DFT results

Within r2SCAN+rVV10, Na3Sm2TmSe6 (space group C2/m) (remark: 4f levels left out) is found to have an E_hull of 3 meV per atom and a density of 5.49 g/cm3.
Within r2SCAN, ScAgZn14 (space group Amm2) is found to have a ρλ along the worst axis of 14.7 ×10⁻¹⁶ Ω m².
Within r2SCAN, La5Cu2Sn (space group I4/mcm) is found to have a lanthanum 5d density of states at the Fermi energy per eV per lanthanum atom of 1.11, a lanthanum 4f density of states at the Fermi energy per eV per lanthanum atom of 0.11, a copper 3d density of states at the Fermi energy per eV per copper atom of 0.11, a tin 5s density of states at the Fermi energy per eV per tin atom of 0.037 and a tin 5p density of states at the Fermi energy per eV per tin atom of 0.28.
Within r2SCAN, V5WRu2 (space group I4/mmm) is found to have an interband imaginary permittivity ε″ at 3 eV of 28 and an interband imaginary permittivity ε″ at 5 eV of 12.